{"compound": "wurtzite AlN", "space_group": "P63mc", "system": "C on N's site next to Zr on Al's site, charge +1, spin 1/2, about C3v symmetry, nucleus: Al with 4 N at 1.89 to 1.90 Å, 2.87 Å from the atom with the most spin", "method": "PBEsol on HSE06 geometries", "quadrupole coupling eQVzz/h of ²⁷Al [MHz]": 1.79, "net spin on the atom (in its Voronoi cell) [electrons]": 0.001}
{"compound": "alpha-Al₂O₃", "space_group": "No. 167", "system": "complex formed by a substitutional Y impurity at the Al site and a substitutional Cl impurity at the O site, charge 0, spin 1/2, about C1 symmetry, nucleus: Al with 6 O at 1.83 to 2.02 Å, 2.89 Å from the atom with the most spin", "method": "PBEsol on HSE06 geometries", "remark": "this charge is never the stable one; the sign means little, as η is near 1", "quadrupole coupling eQVzz/h of ²⁷Al [MHz]": -3.45}